crystal  case  theory  remark  heat of reaction at 298 K (ΔH, negative if exothermic) [kJ mol⁻¹]  ΔS_rxn at 298 K and 1 bar [J/(mol K)]
gas-phase reaction BiH2(hmds) → BiH + SiMe3(NHSiMe3)  hmds: bis(trimethylsilyl)amido  PBE0-D3(BJ)  not checked against measurements; spin-orbit coupling is treated only roughly  -10.1  157